Compound, Space group, Method, Result
GaBaNaSe3, Pnma, r2SCAN+rVV10 shifted to the HSE06 gap, long-wavelength refractive index 2.28; optical dielectric constant 5.21; real refractive index (589 nm) 2.41; static electronic birefringence 0.071; optical birefringence at 589 nm 0.102; direct-transition absorption onset at α = 1 × 10⁴ cm⁻¹ 3.05 eV
Zr3IBr7, P3m1, r2SCAN+rVV10 shifted to the HSE06 gap, long-wavelength refractive index 2.36; optical dielectric constant 5.56; real refractive index (589 nm) 2.63; static electronic birefringence 0.286; optical birefringence at 589 nm 0.238; direct-transition absorption onset at α = 1 × 10⁴ cm⁻¹ 1.57 eV
LaSr2F8, Immm, r2SCAN shifted to the HSE06 gap, long-wavelength refractive index 1.76; optical dielectric constant 3.11; real refractive index (589 nm) 2.04; static electronic birefringence 0.509; optical birefringence at 589 nm 1.070; direct-transition absorption onset at α = 1 × 10⁴ cm⁻¹ 2.53 eV
Cu2YLaO4, P-3m1, r2SCAN shifted to the HSE06 gap, long-wavelength refractive index 2.05; optical dielectric constant 4.22; real refractive index (589 nm) 2.14; static electronic birefringence 0.126; optical birefringence at 589 nm 0.163; Abbe value 16
CeSrNa2O4, P2/m, r2SCAN shifted to the HSE06 gap, long-wavelength refractive index 1.84; optical dielectric constant 3.39; real refractive index (589 nm) 1.88; static electronic birefringence 0.167; optical birefringence at 589 nm 0.184; Abbe value 29
NiHgLi2F6, P21/c, r2SCAN+U shifted to the HSE06 gap, long-wavelength refractive index 1.59; optical dielectric constant 2.54; real refractive index (589 nm) 1.61; static electronic birefringence 0.039; optical birefringence at 589 nm 0.042; Abbe value 42
AlCuLa2S5, Cmc21, r2SCAN shifted to the HSE06 gap, long-wavelength refractive index 2.63; optical dielectric constant 6.94; real refractive index (589 nm) 2.92; static electronic birefringence 0.038; optical birefringence at 589 nm 0.041; direct-transition absorption onset at α = 1 × 10⁴ cm⁻¹ 2.16 eV
C7H5BF2O3, P21/c, r2SCAN+rVV10 shifted to the HSE06 gap, long-wavelength refractive index 1.76; optical dielectric constant 3.10; real refractive index (589 nm) 1.83; static electronic birefringence 0.480; optical birefringence at 589 nm 0.566; Abbe value 14
Cs2CdBr3Cl, Immm, r2SCAN+rVV10 shifted to the HSE06 gap, long-wavelength refractive index 1.77; optical dielectric constant 3.12; real refractive index (589 nm) 1.81; static electronic birefringence 0.033; optical birefringence at 589 nm 0.038; Abbe value 28
C14H10N4, P-1, r2SCAN+rVV10 shifted to the HSE06 gap, long-wavelength refractive index 1.89; optical dielectric constant 3.58; real refractive index (589 nm) 1.97; static electronic birefringence 0.579; optical birefringence at 589 nm 0.688; Abbe value 15
K4H5AsO16S3, P-1, r2SCAN shifted to the HSE06 gap, long-wavelength refractive index 1.52; optical dielectric constant 2.30; real refractive index (589 nm) 1.53; static electronic birefringence 0.025; optical birefringence at 589 nm 0.026; Abbe value 81
C5H11KO8S, P21, r2SCAN+rVV10 shifted to the HSE06 gap, long-wavelength refractive index 1.60; optical dielectric constant 2.56; real refractive index (589 nm) 1.61; static electronic birefringence 0.017; optical birefringence at 589 nm 0.017; Abbe value 78
C6H2F4 (tetrafluorobenzene), C2/c, r2SCAN+rVV10 shifted to the HSE06 gap, long-wavelength refractive index 1.68; optical dielectric constant 2.83; real refractive index (589 nm) 1.72; static electronic birefringence 0.388; optical birefringence at 589 nm 0.428; Abbe value 26
CoAgTlBr4, I-4, r2SCAN+U+rVV10 shifted to the HSE06 gap, long-wavelength refractive index 1.97; optical dielectric constant 3.87; real refractive index (589 nm) 2.04; static electronic birefringence 0.121; optical birefringence at 589 nm 0.141; Abbe value 19
Re2KCs3O8, C2/m, r2SCAN shifted to the HSE06 gap, long-wavelength refractive index 1.78; optical dielectric constant 3.18; real refractive index (589 nm) 1.85; static electronic birefringence 0.091; optical birefringence at 589 nm 0.125; direct-transition absorption onset at α = 1 × 10⁴ cm⁻¹ 2.25 eV
Ga5MnLa3O14, P321, r2SCAN+U shifted to the HSE06 gap, long-wavelength refractive index 1.96; optical dielectric constant 3.82; real refractive index (589 nm) 2.00; static electronic birefringence 0.037; optical birefringence at 589 nm 0.043; Abbe value 30